formula	symmetry	system	theory	remark	result
Al(C₂H₅)₂(CH₃) + Zn(C₂H₅)₂ → Al(C₂H₅)₃ + Zn(C₂H₅)(CH₃) (gas-phase ligand exchange)	-	-	PW6B95-D3(BJ)//ωB97X-D3(BJ)	not checked against measurements	ΔH_rxn at 298 K -2.5 kJ/mol
reaction Si2H6* → SiH3SiH2* + H* on Si-terminated tetragonal MoSi2(112) precovered with 3.6 (Cp) per nm²	-	lateral cell area: 1.65 nm²	harmonic transition-state theory on RPBE//rev-vdW-DF2	the layer rearranges into a higher form than its reference, and a lower one may exist; the search may have missed a lower arrangement of the layer; the reactant is unbound in this method, so this means little	log10(k_f/s⁻¹) at 200 °C -4.7; log10(k_f/s⁻¹) at 300 °C -1.9; log10(k_f/s⁻¹) at 400 °C 0.0
gas-phase dissociation InMe2(iPr-amd)⁺ → InMe2⁺ + iPr-amd	-	iPr-amd: N,N'-diisopropylacetamidinato	ωB97M-V//ωB97X-D3(BJ)	not checked against measurements	0 K dissociation energy 2.55 eV
SnSSe (Se/Sn/S, bottom to top) atop monolayer SnS₂, AbC CaB stacking	-	sites labeled bottom to top, uppercase for anions and lowercase for cations, strained to the same lattice parameter	rev-vdW-DF2	not checked against measurements	potential step (top vacuum minus bottom vacuum) -338.5 mV
(0001) face of β-Si₃N₄ bearing 6.0 NH₂ and 6.0 NH per 100 Å²	-	reaction N-Ta(NtBu)(NEt2)2* + NH3 + NH3 → N-Ta(NtBu)(NH2)(NEt2)* + HNEt2 + NH3 (co-reactant's ligand exchange; following N-H* + Ta(NtBu)(NEt2)3 → N-Ta(NtBu)(NEt2)2* + HNEt2; the grafted Ta is bonded to one NH of the surface), lateral cell size 1.50 nm²	HSE06-D3(BJ)//r²SCAN+rVV10	-	lowest unoccupied orbital energy of the slab on the vacuum scale after the step, once any gaseous product has left -0.96 eV
reaction AlH3(N(CH3)3)* → AlH2(N(CH3)3)* + H* on Al/Co-terminated CoAl(110) precovered with 3.3 PF3 per nm²	-	lateral cell area: 0.91 nm²	harmonic transition-state theory on r²SCAN+rVV10//rev-vdW-DF2	the same calculation in rev-vdW-DF2 missed its lab check on clean surfaces' barriers; the slab's lower magnetic state isn't used; may be too fast, as any rise to the separated fragments isn't counted	log10(k_f/s⁻¹) at 200 °C 13.0; log10(k_f/s⁻¹) at 300 °C 13.0; log10(k_f/s⁻¹) at 400 °C 13.0; log10 of the unblocked reaction probability per gas-surface encounter at 300 °C (no blocking by the layer) 0.0
amorphous oxide of In and Zn in the atomic ratio 1:2	-	O atom (bonded to 2 In and 2 Zn at 1.90 to 2.26 Å), quenched structure 4, no defects	r²SCAN with semicore states	such values missed their lab check; a learned potential made the glass	electric quadrupole coupling constant C_Q of the O-17 nucleus 2.84 MHz
amorphous oxide of Ga and Zn in the atomic ratio 1:1	-	Zn atom (bonded to 4 O; 3.50 Å from the defect) at an O vacancy holding two H (charge 0; as two H on metals; the missing O was bonded to 2 Ga and 1 Zn; nearest metals Ga at 1.8 Å, Ga at 1.9 Å, Zn at 2.4 Å, Zn at 2.6 Å and Ga at 3.4 Å)	HSE06 on r²SCAN geometries	such values missed their lab check; a learned potential made the glass; includes a lasting rearrangement of the glass	⁶⁷Zn quadrupole coupling C_Q (eQV_zz/h) 14.5 MHz
indium gallium zinc oxide (InGaZnO₄)	P2/m, No. 10	nearest-neighbor V_O–Zn_Ga pair, Ga and Zn ordered in rows, charge 0, spin 1/2, on the O site with 2 Ga and 2 Zn at a mean 1.99 Å, about Cs symmetry, nucleus: In with 6 O at 2.15 to 2.21 Å, 3.57 Å from the atom with the most spin, mean of 2 alike	PBEsol on HSE06 geometries	this charge is never the stable one	C_Q(¹¹⁵In) 136 MHz; local spin population from Voronoi analysis 0.004 electrons
α-cristobalite SiO₂(101) slab with single (Q3) silanols at a coverage of 4.9 nm⁻²	-	Br atom (bonded to Ga; accepting an H bond from O; one of 3 alike) of intact adsorbed GaBr3, θ = 0.61 nm⁻²	HSE06 ΔSCF on r²SCAN+rVV10 geometries	its lab check passed, but had no case like this	E_B(Br 3d5/2) (adsorbate-free surface E_vac = 0, calibrated to one experimental line) 75.20 eV
gas-phase dissociation Zr(OMe)4 → Zr(OMe)3 + OCH3	-	-	CCSD(T)//ωB97X-D3(BJ)	not checked against measurements	BDE(0 K) 4.93 eV
Ti	P63/mmc	Ru migration by the vacancy mechanism, on Ti's site, paired with a vacancy of Ti	DFT-r2SCAN	this method missed its lab check on differences between solutes; a lower path may be missing	intrinsic diffusion activation energy (equilibrium vacancies) 2.80 eV; E_a for diffusion at constant c_v 0.47 eV
aqueous reaction [Ru(C₂H₇NO)(H₂O)₄]2+ + H₂O ⇄ [Ru(C₂H₇NO)(OH)(H₂O)₄]+ + H+	-	ligand, in any protonation state: ethanolamine	ωB97M-V/SMD//B3LYP-D4 with 12 explicit outer waters	this method missed its lab check; the method's mean absolute error on like measurements is 1.6 log units	acid dissociation constant (pKa) at 25 °C 10.6; standard free energy of reaction (ΔG°_r, 25 °C) 60.3 kJ/mol
p(2×1)-O/Mo(110) (0.5 ML, threefold hollow)	-	Cl atom (bonded to 3 Mo of the surface) of the adsorbed product of the step MoO2Cl2 → MoO2Cl* + Cl*, θ = 0.89 nm⁻²	PBEsol ΔSCF on r²SCAN+rVV10 geometries	its lab check passed, but had no case like this; the product may have lower forms	E_B(Cl 2p3/2) (E_F = 0, calibrated to one experimental line) 198.97 eV
isolated N adatom on Au(100)	-	-	DFT-PBEsol	not checked against measurements	adatom adsorption energy, E_ads = E(slab+atom) − E(slab) − E(atom) -2.887 eV
Al(CH3CH(CH2)CH3)2(hfac) adsorbed on Al/Cu-terminated η2-CuAl(001) (axes b < c < a)	-	hfac: hexafluoroacetylacetonate	r²SCAN+rVV10//rev-vdW-DF2	the same calculation in rev-vdW-DF2 missed its lab check on binding energies	adsorption Gibbs free energy ΔG_ads(T, p) at T = 200 °C and p = 10 Pa, harmonic approximation -1.67 eV; adsorption Gibbs free energy ΔG_ads(T, p) at T = 300 °C and p = 10 Pa, harmonic approximation -1.34 eV; adsorption Gibbs free energy ΔG_ads(T, p) at T = 400 °C and p = 10 Pa, harmonic approximation -1.00 eV
reactant complex of the gas-phase silylation Ir(acac)(CO)2 + Si2Cl6 → Ir(SiCl3)(CO)2 + SiCl3OC(CH3)(CHC(CH3)(O))	-	singlet; acac: acetylacetonate	r²SCAN-D4//ωB97X-D3(BJ)	not checked against measurements	ΔH_298 with respect to the isolated reactants -20.1 kJ/mol
reaction Zr(CH3)2Cp2* → Zr(CH3)Cp2* + CH3* on Si-terminated ZrSi2(021) (axes c < a < b)	-	-	rev-vdW-DF2	this method missed its lab check; the saddle is mainly another motion than the bond's breaking	activation barrier relative to the adsorbed reactant 0.62 eV; TS energy vs. gas-phase reactant -0.61 eV
short-circuited Mo(110)/wurtzite Al₀.₆₇Sc₀.₃₃N(0001)/Mo(110) capacitor	-	8 cation planes thick, ordered alloy with zigzag chains of the rarer cation, bcc Mo strained to fit the film, abrupt single-domain model, with 1/3 H added for each outermost cation at its top interface, polarized toward the top interface	PBEsol on r²SCAN+rVV10 geometries	not checked against measurements; includes any change in the interface's reconstruction	energy of hydrogenating the interface from its stoichiometric state, referenced to H₂ at 0 K, uncorrected -0.66 eV per H added
H migration toward the surface in the Al-terminated γ-TiAl(110) slab	-	indices of the four-atom cell, the most weakly bound atom of an adsorbed layer of 10.2 H atoms/nm² (7 per cell), with the others left on the surface, from its most stable site up to 2.15 Å deep to that on the surface, no tunneling	rev-vdW-DF2 + harmonic transition-state theory	not checked against measurements; rough, as the saddle is mainly a motion of other atoms	log₁₀(k/s⁻¹) at 200 °C 4.9; log₁₀(k/s⁻¹) at 300 °C 6.3; log₁₀(k/s⁻¹) at 400 °C 7.2
amorphous Ga-Zn oxide (Ga:Zn = 5:1)	-	O atom (bonded to 2 Ga and 1 Zn; 3.17 Å from the defect) at interstitial H (charge -1; as H on metal; nearest metals Ga at 1.6 Å, Zn at 2.2 Å, Zn at 2.8 Å, Ga at 2.9 Å and Ga at 3.0 Å)	LAK on r²SCAN geometries	such values missed their lab check; a learned potential made the glass; usually not the lowest form at this charge	electric quadrupole coupling constant C_Q of the O-17 nucleus 4.45 MHz
amorphous oxide of Ga and Zn in the atomic ratio 2:1	-	O atom (neighbours Ga at 1.77 Å (which has 4 O), Ga at 1.85 Å (3 O), Zn at 2.20 Å (5 O); 3.14 Å from the defect) at an O vacancy (charge 0; the missing O was bonded to 2 Ga and 2 Zn; nearest metals Ga at 1.6 Å, Ga at 1.8 Å, Zn at 2.5 Å, Zn at 2.6 Å and Zn at 2.8 Å)	r²SCAN with half a core hole	such values missed their lab check; a learned potential made the glass	defect-induced shift of the same atom's O K-edge onset -0.59 eV; shift in the center of gravity of the O K-edge absorption relative to the same atom without the defect 0.07 eV
Ga₂O₃ in the amorphous state	-	Ga atom (neighbours O at 1.85, 1.85 and 1.89 Å; H at 1.57 Å; nearest metal Ga at 2.97 Å; 1.57 Å from the defect) at interstitial H (charge -1; as H on metal; nearest metals Ga at 1.6 Å, Ga at 1.8 Å, Ga at 2.8 Å, Ga at 2.8 Å and Ga at 3.0 Å)	HSE06 on r²SCAN geometries	such values missed their lab check; a learned potential made the glass; usually not the lowest form at this charge; includes a lasting rearrangement of the glass; the sign means little, as η is near 1	⁷¹Ga C_Q 9.9 MHz; quadrupolar asymmetry parameter η_Q 0.92
amorphous In-Ga-Zn oxide (In:Ga:Zn = 5:1:6)	-	O atom (neighbours Zn at 1.86 Å (which has 3 O), In at 2.07 Å (4 O), In at 2.11 Å (5 O); 2.5 Å from the defect) at an O vacancy holding one H (charge +1; as H on metal; the missing O was bonded to 3 In and 1 Ga; nearest metals Ga at 1.7 Å, In at 2.4 Å, In at 2.4 Å, In at 2.8 Å and Zn at 3.5 Å)	r²SCAN ΔSCF	not checked against measurements; a learned potential made the glass; without the cell's charged background, about 0.2 eV higher per unit of positive charge	O 1s binding energy relative to the average for oxygen in the defect-free film 0.11 eV
adsorbate-free Al(111)	-	B atom (in B2H5; bonded to 3 H and B, and to Al of the surface) of the adsorbed product of the step B2H6 → H* + B2H5* (B2H6 dissociates at its B-H bond), θ = 0.91 nm⁻²	RPBE ΔSCF on r²SCAN+rVV10 geometries	its lab check passed, but had no case like this; the product may have lower forms	E_B(B 1s) (E_F = 0, calibrated to one experimental line) 189.47 eV
m-Hf₀.₅Zr₀.₅O₂ (001) slab in vacuum (P21/c, 6 cation layers)	-	Hf and Zr in alternate planes, 2×1 cell, bare, doped with 2 Sc for Hf and 1 O vacancy per 53 Å² cell, dopants in the second cation layer at the face with the lower vacuum level before doping	r²SCAN+rVV10	not checked against measurements	effective coordination number averaged over Sc sites 5.6; mean Sc–ligand bond length 2.106 Å; average Bader charge of Sc 2.09 e; smallest scandium–scandium spacing 3.39 Å; distance from the O vacancy to the nearest Sc atom 2.24 Å; mean change of the bond vectors well away from the dopants 0.04 Å
Sn substituting for Ru at the Σ3 (111)[1-10] symmetric tilt grain boundary in CsCl-type RuAl	-	one solute atom per 0.62 nm²	DFT-PBEsol	not checked against measurements	solute binding energy at the most stable site relative to a substitutional site in bulk RuAl, negative if bound -0.16 eV
Br-covered 4H-SiC(112̄0) (bare starting surface, 3.7 Br nm⁻²)	-	A = 1.07 nm² per surface cell	r²SCAN+rVV10	-	mean net atomic charge (Bader) of added Br with 1 Si neighbours -0.71 e; average Br–Si bond length of added Br bonded to 1 Si 2.233 Å
gold dialuminide (AuAl₂)	Fm3̄m, No. 225	unsupported 0.8-nm-thick nanosheet with (100) faces, made, 5-atomic-layer slab with two Al-terminated surfaces	RPBE on rescaled r²SCAN geometries	this method missed its lab check on elements' work functions	work function Φ 4.16 eV
TiN/o-Hf₀.₅Zr₀.₅O₂/TiN stack in short circuit ((001)-oriented Pca2_1 film, Ti-terminated (111) electrodes)	-	8 cation planes thick, ordered alloy, rock-salt TiN strained to fit the film, abrupt single-domain model, polarization counted from cubic fluorite, polarized from bottom to top, with one added O atom in the bottom electrode, one per 79 Å², neutral cell	PBEsol on r²SCAN+rVV10 geometries	not checked against measurements; an electrode reconstructed; the defect may be spread over several sites; the film became distorted at an interface	formation energy of the added O, relative to O₂ at 0 K, uncorrected -4.55 eV
interstitial O near the Si(111)/SiO₂ interface	-	2.5 Å into the Si from interface 2, bonded to 2 Si at charge 0	DFT-r2SCAN	one site in one model; shallow levels aren't counted	most stable charge state over the full Si bandgap 0.00 e
bare MgO(100)	-	recoil ejection of Mg from the surface, kick 50° from the outward normal at a random open azimuth to the Mg atom, which has 5 Mg-O bonds to the surface and lies 0.04 Å below the highest atom, 1.41 nm² cell at 0 K	r²SCAN molecular dynamics	not checked against measurements	outward kinetic energy of the emitted magnesium atom far from the surface, estimated for a recoil of 18.21 eV 0.00 eV; outward kinetic energy of the emitted magnesium atom far from the surface, estimated for a recoil of 19.21 eV 1.12 eV; outward kinetic energy of the emitted magnesium atom far from the surface, estimated for a recoil of 24.8 eV 5.84 eV